## V3AsTe3 (space group No. 176), (30-31) slab
r2SCAN results
γ_surf: 0.64 J m⁻²

## Nb6PdPt (space group No. 200), (201) slab
r2SCAN results
γ_surf: 2.56 J m⁻²

## V2Fe3Pt3 (space group Pmmm), (112) surface
r2SCAN results
γ_surf: 2.02 J m⁻²

## Cu2ScO4 (space group C2/c)
r2SCAN results
average volume per atom: 9.9 A^3/atom

## Hf6Os7Al16 (space group No. 225)
r2SCAN results
compression modulus: 176 GPa

## Ba4PdSn11O16 (space group Pm), (10-1) surface
r2SCAN results
remark: perhaps lowered by a distortion
γ_surf: 0.40 J m⁻²

## V3Cr3Ge2 (space group No. 155)
r2SCAN results
G-modulus: 125 GPa
E-modulus: 276 GPa

## LuNiGe2 (space group No. 71)
r2SCAN results
magnetic moment per atom: 0.00 μB/atom

## ordered ZnSnSb0.5P1.5 (space group No. 5)
r²SCANh results
average volume per atom: 24.5 A^3/atom

## InSn2I5 (space group No. 140)
HSE06 results
calculated bandgap energy: 1.85 eV

## Cd8ZnBe7O16 (space group I-4)
r²SCANh results
average volume per atom: 10.7 A^3/atom

## Ti2Cr3Si (space group No. 194)
r2SCAN results
G-modulus: 75 GPa
E-modulus: 200 GPa

## marcasite FeTe2 (space group No. 58), substitutional Pt impurity at the Fe site
a hydrogen-like model (on r²SCAN's band mass) results
remark: a hydrogen-like estimate
donor transition level below the conduction band minimum: 0.01 eV
energy separation between the deepest defect level and the nearest band edge: 0.06 eV

## Fe3Al2Ge (space group No. 12), (112) slab
r²SCAN+rVV10 results
γ_surf: 1.55 J m⁻²

## PrCoSi (space group No. 129)
r2SCAN results
average volume per atom: 19.5 A^3/atom

## CaAu (space group Cmcm)
r2SCAN results
compression modulus: 53 GPa